DFT results

Mg1 P6 Pt4 (C2/c, #15)
functional: DFT (r2SCAN)
Fermi-level density of states: 0.082 per eV per atom

O12 Sr4 Ti3 Zr1 (Pmmm, #47)
functional: DFT (r2SCAN)
average net Bader charge per Sr atom: 1.63 e
average net Bader charge per Zr atom: 2.63 e
average net Bader charge per Ti atom: 2.34 e
average net Bader charge per O atom: -1.35 e

Ir3 Ru1 Y4 (P4/mmm, #123)
functional: DFT (r2SCAN)
Fermi-level density of states: 0.36 per eV per atom

C8H12N2NiO4S (Pmc2_1, #26)
functional: r²SCAN+rVV10
Ni magnetic moment: 1.63 μB